Al5InTe3Se3, sheet, +4% biaxial strain in its plane
functional: DFT (r2SCAN)
theoretical minimum vertical band gap: 1.672 eV

yttrium scandium aluminum nitride (YScAlN₃) [Cm, no. 8], +2% [010] uniaxial strain
functional: DFT-PBEsol
theoretical band gap: 0.32 eV